Calculated properties

crystal & theory & remark & energy above bulk β (C2/m) [meV per cation] \\
\hline
bulk α (corundum, R-3c) Ga2O3 & LDA on r²SCAN+rVV10 geometries & not checked against measurements & -6.1 \\